Simulation summary

| crystal | symmetry | case | theory | remark | net moment [μB per atom] |
|---|---|---|---|---|---|
| CrNi3Tl2Se4 | P-4m2 | +1% uniaxial strain along [001] | DFT-r2SCAN | doubtful | 0.38 |